{"compound": "magnesium iron tantalum oxide (Mg2FeTaO6)", "space_group": "P2_1/m", "method": "r2SCAN+U", "mh* (∥ b) [mₑ]": 2.7, "mh* (17° from a) [mₑ]": 4.7, "hole effective mass at 17° from the normal to the ab plane [mₑ]": 14}
{"compound": "C26H36Br2N4O6", "space_group": "P-1", "method": "r2SCAN+rVV10", "mh* (11° from a) [mₑ]": 13, "mh* (16° from b*) [mₑ]": 34}
{"compound": "C7H7N3O6", "space_group": "P-1", "method": "r2SCAN+rVV10", "mh* (4° from a) [mₑ]": 1.8, "hole effective mass at 4° from the normal to the ab plane [mₑ]": 16}
{"compound": "ordered Sn0.75Ge0.25Te", "space_group": "R3m", "method": "r2SCAN+rVV10", "effective mass of holes in the a–b plane [mₑ]": 0.14, "hole effective mass along c [mₑ]": 0.059}
{"compound": "gadolinium hafnium oxide (Gd2HfO5)", "space_group": "Pnma", "method": "r2SCAN", "a-axis hole effective mass [mₑ]": 6.2, "hole effective mass along c [mₑ]": 7.1, "mh* (∥ b) [mₑ]": 15}
{"compound": "lithium cadmium ruthenium fluoride (Li2CdRuF8)", "space_group": "Cmmm", "method": "r2SCAN", "mh* (∥ b) [mₑ]": 24}
{"compound": "Ba5H2N4Pu", "space_group": "Amm2", "method": "r2SCAN", "mh* (∥ b) [mₑ]": 2.2, "hole effective mass along c [mₑ]": 3.9}
{"compound": "S6Sb3Y", "space_group": "P2_1/m", "method": "r2SCAN+rVV10", "mh* (∥ b) [mₑ]": 0.76, "effective hole mass 12° away from the [10−1] direction [mₑ]": 1.1, "effective hole mass 10° away from the [101] direction [mₑ]": 1.7}
{"compound": "cesium magnesium gallium fluoride (CsMgGaF6)", "space_group": "Imma", "method": "r2SCAN", "a-axis hole effective mass [mₑ]": 4.4, "hole effective mass along c [mₑ]": 17, "mh* (∥ b) [mₑ]": 31}
{"compound": "LaOSe", "space_group": "Cmce", "method": "r2SCAN", "mh* (∥ b) [mₑ]": 0.39, "hole effective mass along c [mₑ]": 0.39, "a-axis hole effective mass [mₑ]": 26}
{"compound": "cesium barium chromium hydride (CsBa2Cr2H11)", "space_group": "I4/mmm", "method": "r2SCAN", "effective mass of holes in the a–b plane [mₑ]": 22}
{"compound": "ABW-type LiZnPO4·H2O", "method": "r2SCAN", "mh* (∥ b) [mₑ]": 7.3, "a-axis hole effective mass [mₑ]": 11, "hole effective mass along c [mₑ]": 14}